{"formula": "Hf2CBi", "sg": "P6_3/mmc", "xc": "r²SCAN", "Fermi-level DOS projected onto Hf 5d orbitals (per eV per Hf atom)": 0.49, "Fermi-level DOS projected onto C 2p orbitals (per eV per C atom)": 0.064, "Fermi-level DOS projected onto Bi 6s orbitals (per eV per Bi atom)": 0.018, "Fermi-level DOS projected onto Bi 6p orbitals (per eV per Bi atom)": 0.52}
{"formula": "SnSr2Se4", "sg": "P2_1/c", "xc": "r2SCAN+rVV10", "occupation n_5s per Sn atom": 1.2, "VBM-referenced center of mass of the occupied Sn 5s partial DOS [eV]": -8.15, "occupation n_5p per Sn atom": 2.2, "occupation n_4p per Se atom": 4.9, "VBM-referenced center of mass of the occupied Se 4p partial DOS [eV]": -2.03}
{"formula": "PdCs2I2Cl2", "sg": "Cmmm", "xc": "r2SCAN+rVV10", "theoretical VBM–CBM gap [eV]": 1.23}
{"formula": "CeRa2O4", "sg": "Pbam", "xc": "r²SCAN", "theoretical VBM–CBM gap [eV]": 2.49}
{"formula": "CuSc8C4", "sg": "I4/m", "xc": "r²SCAN", "occupation n_3d per Sc atom": 1.7, "mean energy of the filled scandium 3d states measured from the Fermi level [eV]": -2.04, "occupation n_3d per Cu atom": 9.7, "mean energy of the filled copper 3d states measured from the Fermi level [eV]": -2.53, "occupation n_2p per C atom": 3.5, "mean energy of the filled carbon 2p states measured from the Fermi level [eV]": -2.54}
{"formula": "Sn2Ru3Nb2", "sg": "R3m", "xc": "r²SCAN", "shear modulus of elasticity [GPa]": 91.3, "elastic modulus (E) [GPa]": 238, "ν": 0.31, "crystal density [g/cm³]": 9.84, "B [GPa]": 204, "A^U": 0.02}
{"formula": "Sn2In5Mg4", "sg": "P2/m", "xc": "r²SCAN", "elastic tensor component C11 [GPa]": 59.2, "elastic tensor component C12 [GPa]": 31.9, "elastic tensor component C13 [GPa]": 43.0, "elastic tensor component C22 [GPa]": 78.2, "elastic tensor component C23 [GPa]": 29.9, "elastic tensor component C33 [GPa]": 63.6}
{"formula": "Li6Sr3Pb5", "sg": "Immm", "xc": "r²SCAN", "absorption cross section per unit volume of a small sphere in water from 400 to 700 nm [μm²/μm³]": 16, "absorption cross section per unit volume of a small sphere in water from 700 to 1350 nm [μm²/μm³]": 7.6}
{"formula": "VFeBiO5", "sg": "P-1", "xc": "r2SCAN+U", "elastic tensor component C11 [GPa]": 113, "elastic tensor component C12 [GPa]": 36.7, "elastic tensor component C13 [GPa]": 37.1, "elastic tensor component C22 [GPa]": 111, "elastic tensor component C23 [GPa]": 29.8, "elastic tensor component C33 [GPa]": 113}
{"formula": "ammonium lanthanum sulfate", "sg": "P2_1/m", "xc": "r²SCAN", "dE_g/dP [meV/GPa]": 78.6, "theoretical dE_g/d ln V [eV]": -3.30, "theoretical change in the smallest direct energy gap per unit volumetric strain [eV]": -3.38, "B [GPa]": 42.0}
{"formula": "V2MgCu2O8", "sg": "P2_1/c", "xc": "r2SCAN+U", "average Bader volume per Cu atom [Å^3]": 10.3, "average Bader volume per Mg atom [Å^3]": 4.8, "average Bader volume per V atom [Å^3]": 7.4, "average Bader volume per O atom [Å^3]": 14.3}
{"formula": "Cu3MgCa3", "sg": "Cmcm", "xc": "r²SCAN", "mean atoms-in-molecules (AIM) charge on Ca [e]": 1.29, "mean atoms-in-molecules (AIM) charge on Mg [e]": 0.89, "mean atoms-in-molecules (AIM) charge on Cu [e]": -1.59}